Simulation summary

formula & space group & case & method & remark & result \\
\hline
AgAu$_{2}$Zn$_{5}$ & I4/mmm, #139 & - & r2SCAN & - & Au-site V$_{zz}$ -6.47 ×10²¹ V/m²; Au quadrupolar asymmetry parameter η$_{Q}$ 0.00; unsigned quadrupole coupling constant (QCC) of Au 85.6 MHz; maximum gold nuclear quadrupole resonance (NQR) frequency 42.8 MHz \\
In$_{x}$Al$_{1-x}$P (x = 0.4375)/AlAs$_{1-x}$P$_{x}$ (x = 0.375) heterojunction, pseudomorphic on GaAs(001) & - & - & HSE06 + SOC & - & CBO (second layer − the first layer) -0.189 eV \\
Fe$_{2}$Co$_{3}$Ir$_{4}$ & C2/m, #12 & - & r2SCAN + SOC & - & m$_{orb}$(Fe) for M ∥ b 0.081 Bohr magnetons; Fe orbital magnetic moment (spin quantization axis along [−0.04 0 1]) 0.068 Bohr magnetons \\
MnRhAl2 & P4/mmm & - & r2SCAN + SOC & - & MAE density 0.051 MJ/m³; E$_{MAE}$ 0.017 meV per magnetic atom \\
K2Au2ThSe4 & C2/m & 197Au Mössbauer spectrum & r2SCAN+rVV10 & - & QS(Au) 1.58 mm/s; Au-site V$_{zz}$ 14.9 ×10²¹ V/m²; Au quadrupolar asymmetry parameter η$_{Q}$ 0.04 \\
β-Li$_{3}$TaO$_{4}$ & - & substitutional Mn on the Li site (MnLi), Wyckoff position 8f (0.18, 0.38, 0.36), at the chemical potential limit most favorable to the defect & r2SCAN with HSE06 band edges & - & E$_{form}$ (E$_{F}$ at midgap) -0.34 eV \\
CsPuAu$_{2}$Sb$_{2}$ & P$\bar{3}$m1, #164 & Au-197 Moessbauer spectrometry & r2SCAN+rVV10 & - & QS(Au) 3.93 mm/s; Au-site V$_{zz}$ 37.0 ×10²¹ V/m²; Au quadrupolar asymmetry parameter η$_{Q}$ 0.02 \\
KTiS$_{2}$ & R3m, #160 & - & r2SCAN + SOC & - & Ti orbital magnetic moment (spin quantization axis along c) -0.014 Bohr magnetons; Ti orbital moment for magnetization along the a axis -0.020 Bohr magnetons \\
Ti$_{6}$ZnIn & P4/mmm, #123 & - & r2SCAN + SOC & - & MAE density -0.012 MJ/m³; E$_{MAE}$ -0.0025 meV per magnetic atom \\
KNa(O2)2 & P2/c & - & r2SCAN & - & K quadrupolar asymmetry parameter η$_{Q}$ 0.04; Na quadrupolar asymmetry parameter η$_{Q}$ 0.24 \\
PdAu$_{2}$Sn$_{6}$ & C2/m, #12 & Au-197 Moessbauer spectrometry & r2SCAN & - & QS(Au) 0.50 mm/s; Au-site V$_{zz}$ 4.75 ×10²¹ V/m²; Au quadrupolar asymmetry parameter η$_{Q}$ 0.08 \\
interface between Ir (111) and Ti$_{2}$N (111) & - & - & r2SCAN+rVV10 & this method failed its lab check & wetting angle 51 degrees \\
Sr3BN3 & P4/mmm & - & HSE06 + SOC & - & thermopower of the undoped material at 600 K assuming DOS-proportional scattering -1047 uV/K \\
FeRh$_{3}$Pt$_{12}$ & P4/mmm, #123 & - & r2SCAN + SOC & - & MAE density 0.070 MJ/m³; E$_{MAE}$ 0.10 meV per magnetic atom \\
KSrVF$_{6}$ & P$\bar{3}$1c, #163 & - & r2SCAN + SOC & - & MAE density -0.14 MJ/m³; E$_{MAE}$ -0.14 meV per magnetic atom \\
Ag2B2SeS3 & C2 & - & r2SCAN & - & r.m.s. amplitude of vibration of silver parallel to the a axis at 298 K 0.156 Å; root mean square displacement (RMSD) of Ag along the crystallographic b axis at 298 K 0.149 Å; rms thermal displacement of Ag atoms parallel to c at 298 K 0.127 Å; r.m.s. amplitude of vibration of boron parallel to the a axis at 298 K 0.088 Å; root mean square displacement (RMSD) of B along the crystallographic b axis at 298 K 0.088 Å; rms thermal displacement of B atoms parallel to c at 298 K 0.090 Å \\